HSE06 ΔSCF on r²SCAN+rVV10 geometries gives a C atom (in C6H16NSi; bonded to 3 H and C; one of 2 alike) of the adsorbed product of the step O-H* + SiMe3(NEt2) → O-SiMe2(NEt2)* + CH4 on α-cristobalite SiO2(101) with 4.9 Q³ silanols/nm² (surface coverage 0.61 nm⁻²) (remark: not checked against measurements; the product may have lower forms) a core-level C 1s binding-energy shift (relative to C bonded to 3 H and C in gaseous SiMe3(NEt2)) of 0.13 eV.